Calculated properties

Cs2Np2PO4F7 in #14 | r2SCAN+U | magnetic moment 0.38 μB/atom
potassium manganese plutonium selenide KMnPu2Se4 in #63 | r2SCAN+rVV10 | magnetic moment 0.75 μB/atom
barium cobalt phosphide BaCoP in #64 | r2SCAN meta-GGA | magnetic moment 0.00 μB/atom
KSrFeF6 in P312 | r2SCAN+U | magnetic moment 0.00 μB/atom
Pb2Cu3O2(NO3)2(SeO3)2 in Cmc21 | r2SCAN+rVV10 | magnetic moment 0.13 μB/atom
Mo4P7O24 in #2 | r2SCAN+U | magnetic moment 0.00 μB/atom
Na2Ag3Br8 in C2/m | r2SCAN+rVV10 | magnetic moment 0.08 μB/atom
copper nickel fluoride Cu2NiF6 in #12 | r2SCAN+U | magnetic moment 0.00 μB/atom
Nb6MnAl2 intermetallic in #189 | r2SCAN meta-GGA | magnetic moment 0.06 μB/atom
Y3CrPd12 intermetallic in #123 | r2SCAN meta-GGA | magnetic moment 0.00 μB/atom
potassium plutonium oxide K5Pu3O12 in #189 | r2SCAN meta-GGA | magnetic moment 0.25 μB/atom
Mg2ScUO6 in R3 | r2SCAN+U | magnetic moment 0.10 μB/atom